crystal; system; theory; remark; transition level above valence band of 4H-SiC (-3/-4) [eV]
a Si vacancy near the interface of SiO2 on 4H-SiC(11-20); 3.8 Å into the 4H-SiC from interface 1, at a site bonded to 4 C; HISS; "one site in one model; one charge is only metastable; the same calculation in HSE06 missed its lab check"; 3.93